Computed values

r2SCAN on HSE06 geometries gives Ir on Si's site in 4H-SiC [P63mc] (4H polytype, charge -1, spin 1, on the hexagonal site of Si, about Cs symmetry, nucleus: C with 3 Si at 1.84 Å and 1 Ir at 2.08 Å, 2.08 Å from the atom with the most spin) (remark: the ground state is unsure; in a test radical the isotropic part was over 25% off the all-electron value) an isotropic ¹³C hyperfine coupling constant of 18.1 MHz and a ¹³C anisotropic hyperfine parameter b (A∥ = a + 2b) of 5.66 MHz.